DFT results

| Compound | Space group | System | Functional | γ_surf [J/m²] |
|---|---|---|---|---|
| Ag4Cu3(001) slab | C2/m | 7.5 Å thick film | EAM (force field) | 1.00 |